Simulation summary

reaction acac* + HI* → Hacac* + I* on Ir(111), Hacac: acetylacetone (enol), acac: acetylacetonate by optB88-vdW//rev-vdW-DF2 (remark: not checked against measurements) => Δ<sub>r</sub>E for separately adsorbed species -1.60 eV
reaction Mo((CH3)3CNH)N* → MoN* + (CH3)3CNH* on Mo/N-terminated β-Mo2N(001) by optB88-vdW//rev-vdW-DF2 (remark: this method puts whole depositions too far uphill) => Δ<sub>r</sub>E for separately adsorbed species 0.60 eV
Ru(0001), with a quarter layer of O in hcp hollows (2×2), reaction BuSH → SBu* + H* (by S-H scission, with the H going to the surface's O; BuSH = butanethiol), 1.01 nm² cell by RPBE//r²SCAN+rVV10 (remark: not checked against measurements) => energy of the adsorbed products relative to the separated reactants, with surface annealing -0.72 eV
RhCl(CO)(a) → RhCl(a) + CO(a) on chlorine-precovered rhodium (111) at 3.0 Cl nm⁻², surface cell area 1.01 nm² by rev-vdW-DF2 (remark: this method puts whole depositions too far uphill) => Δ<sub>r</sub>E for separately adsorbed species 0.52 eV
clean Mo(110), reaction MoOCl4 → MoCl4* + O*, 1.12 nm² supercell by RPBE//r²SCAN+rVV10 (remark: not checked against measurements) => energy of the adsorbed products relative to the separated reactants, with surface annealing -5.03 eV
reaction Al(acac)(CH3)2* → Al(acac)(CH3)* + CH3* on Al/Rh-terminated RhAl(110), acac: acetylacetonate by optB88-vdW//rev-vdW-DF2 (remark: this method puts whole depositions too far uphill) => Δ<sub>r</sub>E for separately adsorbed species -0.31 eV
the reaction C2H4* → CH2CH* + H* on Si-terminated C49-TiSi2(021) (axes a < c < b) by RPBE//rev-vdW-DF2 (remark: not checked against measurements) => Δ<sub>r</sub>E for separately adsorbed species 0.07 eV
otherwise clean Si(001)-(2×1) surface, reaction CH3* + H* → CH4(g) (recombinative desorption) at the two atoms of one dimer (Si-CH3 and Si-H), 2.36 nm² surface cell by r²SCAN+rVV10 (remark: not checked against measurements) => net reaction energy to the desorbed, separated products 1.89 eV
clean W(110), reaction [C2H3O2]* + MoOF4 → F* + [C2H3O2]MoOF3* at a full inhibitor layer of acetic acid (bound by AcOH → C2H3O2* + ½ H2; 7.4 per nm²), 1.48 nm² supercell by r²SCAN+rVV10 (remark: not checked against measurements) => reaction energy to the adsorbed products, relative to the separated reactants -0.09 eV
amorphous SiO<sub>2</sub> surface bearing 4.1 OH groups per nm², reaction Ru(tmm)(CO)3 → Ru(tmm)(CO)2* + CO (Ru(tmm)(CO)3 = tricarbonyl(trimethylenemethane)ruthenium) at a full inhibitor layer of 2,2,6,6-tetramethyl-3,5-heptanedione (enol) (bound by Hthd + OH* → C11H19O2* + H2O; 1.4 per nm²), less one molecule per cell,, 1.45 nm² supercell by r²SCAN+rVV10 (remark: not checked against measurements; one patch of a glass that a learned potential made; the slab has a lower form) => reaction energy to the adsorbed products, relative to the separated reactants 0.54 eV, overall reaction energy, separated reactants to separated products 0.80 eV